Task: estimate the DD-PBE0 on HSE06 geometries result for a Ta-for-Ga substitution (Ta(Ga)) in zinc-blende gallium monoarsenide (F-43m) (spin-1/2 center with net charge +1 and nearly D_2d geometry).
Answer: spin population summed over all As atoms 0.10 electrons, spin population summed over all Ga atoms 0.15 electrons and spin population summed over all Ta atoms 0.75 electrons

Task: estimate the RPBE on r²SCAN geometries result for K diffusion by exchange with a vacancy in Re (rhenium) (P63/mmc) (substitutional on the Re site, paired with V_Re) (remark: not checked against measurements).
Answer: migration energy for three-dimensional diffusion 2.33 eV and E_saddle,max (solute hops) − E_min (solute–vacancy pair) 2.33 eV

Q: What does r²SCAN on HSE06 geometries give for a Cr-for-Ge substitution (Cr(Ge)) in rutile germanium(IV) oxide (charge +1, spin 1/2, about D2h symmetry, nucleus: Ge with 6 O at 1.86 to 1.92 Å, 3.44 Å from the atom with the most spin, mean of 4 alike)?
A: The C_Q(⁷³Ge) is 15.1 MHz and the local spin population from Voronoi analysis is 0.001 electrons.

Q: What does r²SCAN on r²SCAN+rVV10 geometries give for intact adsorbed ZnMe2 on pristine TiN(100) (adsorbed at an areal density of 0.86/nm²)?
A: The Φ (with adsorbate) is 3.00 eV.

Task: estimate the harmonic transition-state theory on r²SCAN+rVV10//rev-vdW-DF2 result for the reaction PtF6* → PtF5* + F* on Si-terminated PtSi(011) (axes b < a < c) precovered with 5.1 F per nm² (1.58 nm² cell) (remark: the same calculation in rev-vdW-DF2 missed its lab check on clean surfaces' barriers; the barrier may be too high, as the path starts above the reactants' lowest state; the surface itself rearranges; the layer rearranges into a higher form than its reference, and a lower one may exist; a lower path, on which other bonds change too, may exist; any barrier to entering the layer is left out; may be too fast, as any rise to the separated fragments isn't counted; further bonds break past the saddle).
Answer: log10 of the probability of reaction per impinging gas molecule at 300 °C, provided the layer does not block it 0.0

Task: estimate the r²SCAN result for an O atom (bonded to 3 In and 1 Ga; 2.85 Å from the defect) at an O vacancy holding one H (charge -1; as H on metal; the missing O was bonded to 2 In and 2 Ga; nearest metals Ga at 2.3 Å, In at 2.3 Å, Ga at 2.5 Å, In at 2.7 Å and Ga at 2.8 Å) in indium gallium oxide (amorphous, 1 In per 1 Ga) (remark: such values missed their lab check; a learned potential made the glass; it may ionize in a larger cell; metals trap two of the electrons, and in HSE06 such forms are almost never as stable as charge +1).
Answer: NQCC C_Q for ¹⁷O -3.36 MHz and electric-field-gradient (EFG) asymmetry η 0.62

Q: What does transition-state theory with Eckart tunneling on ωB97M-V//ωB97X-D3(BJ) give for the abstraction reaction SiH(CH3)3 + Cl → Si(CH3)3 + HCl in the gas phase (remark: in ωB97M-V at 300 °C it's limited by collisions, so only an upper bound; overstated, as the saddle lies below the reactants)?
A: The log₁₀ reaction probability per collision (100 °C, high-pressure limit) is 0.0, the log₁₀ reaction probability per collision (200 °C, high-pressure limit) is 0.0, the log₁₀ reaction probability per collision (300 °C, high-pressure limit) is 0.0 and the log₁₀ reaction probability per collision (400 °C, high-pressure limit) is 0.0.

Task: estimate the optB86b-vdW result for a vertically stacked bilayer of ZrSSe over SnSe2 (ZrSSe ordered S-Zr-Se from below) in AbC BcA stacking (stacking sequence read from the bottom up, capital letters denote anions, lattice-matched by strain) (remark: not checked against measurements).
Answer: E_VBM − E_vac (top side) -5.954 eV and conduction band minimum relative to the top vacuum level -5.473 eV

Q: What does r²SCAN give for an interstitial Sn atom (Sn(i)) in Ta2C (ditantalum carbide) (P-3m1) (remark: not checked against measurements)?
A: The E_sol(Sn) vs. bulk Sn is 9.09 eV.

Q: What does HSE give for N on Sb's site in Al2SbAs (P-4m2) (an ordered alloy)?
A: The only stable charge state is 0.00 e.

Task: estimate the GGA-PBEsol result for rutile-phase TiO2 containing 2 Sc in place of Ti and 1 vacant O site per 8 formula units (film orientation: (101), in-plane lattice: clamped to SnO2, space group: P1, configuration: lowest in energy found, axes: ideal rutile cell) (remark: not checked against measurements; the film keeps a shear from its dopants' order).
Answer: a-axis lattice constant 4.756 Å, unit-cell dimension b 4.772 Å and unit cell parameter c 3.021 Å

Q: What does binary-encounter-Bethe (BEB) theory on G0W0 levels//ωB97X-D3(BJ) give for gaseous TiF4(NH3) (name: amminetetrafluorotitanium) (remark: not checked against measurements)?
A: The electron collisional ionisation rate coefficient in a Maxwellian plasma with kT_e = 2 eV is 4.1e-17 m³/s, the electron collisional ionisation rate coefficient in a Maxwellian plasma with kT_e = 3 eV is 6.4e-16 m³/s, the electron collisional ionisation rate coefficient in a Maxwellian plasma with kT_e = 5 eV is 6.8e-15 m³/s and the electron collisional ionisation rate coefficient in a Maxwellian plasma with kT_e = 10 eV is 5e-14 m³/s.